Simulation summary

Rb11O5Br in C2/m by r2SCAN+rVV10 -> energy spacing of the two uppermost valence bands 0.02 eV